{"compound": "Ba5Ag6C32", "space_group": "P-31m", "method": "r²SCAN+rVV10", "density [g/cm³]": 4.61, "energy above competing phases [meV/atom]": 40, "cohesive energy [eV/atom]": 6.53, "states at Fermi level [per eV per atom]": 0.24}
{"compound": "GeN₂Zr₄ (131) surface", "space_group": "Cmcm", "method": "DFT-r2SCAN", "surface energy [J/m²]": 1.72}